Calculated properties

DFT-HSE06 run on β-Si3N4, hydrogen interstitial defect (H_i), total magnetic moment 1 μB for q = 0 and 0 μB for q = -1, metastable configuration at q = 0 (remark: one charge is never the lowest (negative U)) finished: mass-weighted displacement ΔQ between the charge states (0/-1) = 1.62 amu^½ Å, largest displacement of an atom between the charge states (0/-1) = 0.29 Å
DD-r2SCAN run on diamond cubic Si, carbon–vacancy pair (V_Si–C_Si), overall spin moment 1 μB when the defect charge is -1, 0 μB when it is -2 (remark: the spin is unsure) finished: mass-weighted displacement ΔQ between the charge states (-1/-2) = 4.14 amu^½ Å, largest displacement of an atom between the charge states (-1/-2) = 0.42 Å
DFT-HSE06 run on 4H-SiC (P63mc), sulfur incorporated on the carbon sublattice (S_C), C_h site, net magnetic moment 1 μB when the charge is +1 and 0 μB when it is 0 finished: mass-weighted displacement ΔQ between the charge states (+1/0) = 1.21 amu^½ Å, largest displacement of an atom between the charge states (+1/0) = 0.18 Å
DFT-HSE06 run on α-quartz SiO2 (P3221), Pd on Si's site, net spin 1 μB at charge -1 and 0 μB at charge -2, in a metastable form at charge -1 (remark: a lower state was found) finished: mass-weighted displacement ΔQ between the charge states (-1/-2) = 3.89 amu^½ Å, largest displacement of an atom between the charge states (-1/-2) = 0.37 Å
DFT-r2SCAN run on baddeleyite-type HfO2, selenium incorporated on the oxygen sublattice (Se_O), O site, CN = 3 (Hf), d_avg = 2.08 Å, M = 0 μB (q = +6), 1 μB (q = +5), metastable at q = +5 (remark: it has rearranged away from the named sites; one charge is never the lowest (negative U); an unsure charge correction) finished: mass-weighted displacement ΔQ between the charge states (+6/+5) = 4.68 amu^½ Å, largest displacement of an atom between the charge states (+6/+5) = 0.40 Å
DFT-HSE06 run on monoclinic InGaZnO4 (P2/m), gallium vacancy (V_Ga), cation-ordered structure, total magnetic moment 1 μB for q = -2 and 0 μB for q = -3 (remark: one charge is never the lowest (negative U); the same atoms are lower as another defect) finished: mass-weighted displacement ΔQ between the charge states (-2/-3) = 3.26 amu^½ Å, largest displacement of an atom between the charge states (-2/-3) = 0.18 Å
DD-r2SCAN run on wurtzite GaN (P63mc), interstitial Rh, net spin 1 μB at charge 0 and 0 μB at charge -1, in a metastable form at charge 0 finished: mass-weighted displacement ΔQ between the charge states (0/-1) = 1.36 amu^½ Å, largest displacement of an atom between the charge states (0/-1) = 0.14 Å